First-principles data

Compound	Space group	Case	Method	Remark	Result
CH2ClI	Pna21	-	rVV10	-	hole mass (harmonic mean over directions) 2.668 m_e
Al8Sn	I4/mmm	-	PET-MAD-S 1.6 (machine-learned potential)	without LO-TO splitting	top optical phonon 294 cm⁻¹
CuRhMg2O6	#146	+3% uniaxial deformation along [11-20]	SevenNet-l3i5 (machine-learned potential)	-	volume 10 Å³ per atom
Ni3Nb4	#191	-	PET-OMat-S (machine-learned potential)	-	elastic constant C44 71.64 GPa; Poisson's ratio (Hill average) 0.293; longitudinal speed of sound in a polycrystal 5.866 km/s; transverse speed of sound in a polycrystal 3.174 km/s; elastic Debye temperature 428.0 K
GaZnBa2	#44	-	HSE12s+SOC	-	mean Fermi velocity 3.907 10⁵ m/s
ordered Hf0.2Zr0.8Zn	#123	-	HSEsol+SOC	-	calculated band gap 0.0 eV
Mn4WTi5	#123	-	optB88-vdW	-	calculated band gap 0.0 eV
Ba2BiAsO6	R-3	on the lattice of Ba2BiSbO6	rMS-RPBEl	-	calculated band gap 1.2 eV
LiAlO2 (lithium aluminate)	#8	-	HSE06	-	calculated band gap 5.4 eV
Ga3RhCa4	#25	-	PBEsol	-	volume 25 Å³ per atom
Co2Fe3Mn2	#8	-	PBEsol	-	lattice constant a 16.01 Å; lattice constant b 3.933 Å; lattice constant c 2.396 Å; density 8.749 g/cm³; mean distance to the nearest neighbour 2.395 Å; β of the conventional cell 95.89 °
RuCoSc10	#2	-	r²SCAN	-	net moment 0.2 μB per atom
PdNiSn6	P-1	-	PBEsol	without LO-TO splitting	top optical phonon 238 cm⁻¹
MnCoO2F2	#65	-	r2SCAN+rVV10	not the ground state	energy of formation -2.0 eV per atom
PdSr2RaO5	#71	-0.8% uniaxial deformation along [010]	PBEsol	-	volume 15 Å³ per atom
Sn4AgAuNi2	#10	-	PET-OMat-S (machine-learned potential)	-	lowest optical phonon at the zone centre (negative if imaginary) 52.37 cm⁻¹
Al3GaP2Sb2	#8	(001) in-plane biaxial strain of +3%, no out-of-plane cell relaxation	HSE06	-	calculated smallest direct gap 0.748 eV; energy relative to the unstrained cell 21.49 meV/atom; mean in-plane stress, positive in tension 4.382 GPa
Al2InGaN4	#12	-	PET-OMat-S (machine-learned potential)	-	volume 10 Å³ per atom
BaSrSc4O8	F-43m	-	LDA	-	calculated band gap 3.2 eV
Hf2GeSiO8	#82	(001) biaxial strain, ε = +0.5%	r²SCAN	-	strain normal to the (001) plane -0.405 %
CuRuCa2O6	#146	-	PBEsol	doubtful	largest spin moment on one atom 1.120 μB
TaCd2N3	#12	-	PBEsol	-	volume 12 Å³ per atom
Sr2AlNbO6 (strontium aluminum niobate)	#123	P4/mmm configuration, 33% heteroatomic pairs	r2SCANh	doubtful: it includes the strain energy of another functional's geometry	energy relative to the Fm-3m order 63.12 meV/atom
Pt2Fe5Mn	#139	-	PET-OMat-S (machine-learned potential)	-	volume 13 Å³ per atom
SnZrS2Se2	#8	(010) biaxial strain, ε = -3%	r²SCAN	-	calculated smallest direct gap 0.218 eV
Al2STe2	#44	-	PBEsol	-	bulk modulus 25 GPa
PbMn2S6	P-31m	-	PBEsol	not the ground state	net moment 0.5 μB per atom
Pd2TiZrSi2	#82	-	PET-OMat-S (machine-learned potential)	-	transverse speed of sound in a polycrystal 2.022 km/s; elastic Debye temperature 257.8 K
ZrTeSe4	C2/m	+1.5% biaxial strain in the (100) plane	LDA	doubtful: the gap is so narrow that the bands may be inverted	hole mass (harmonic mean over directions) 0.393 m_e
Ni2RuWGe2	#99	-	PET-OMat-S (machine-learned potential)	-	energy of formation 0.0 eV per atom
PtSn2TaSe8	#156	-	rev-vdW-DF2	-	volume 24 Å³ per atom
TaNbN2	Imm2	-	r²SCAN	-	volume 11 Å³ per atom